DFT results

With r2SCAN meta-GGA, we obtain for La8Ac3TlPo12 (space group P-3m1) (wavelength: 633, thickness: 10) a least plasma energy over polarisations of 2.31 eV, a ratio of the second-greatest to the greatest of the three principal plasma energies of 1, a reflectance at 633 nm of 18 %, a plasmonic quality −ε1/ε2 at 633 nm of 0.00, a lightness L* of 46 and a redness a* of 8.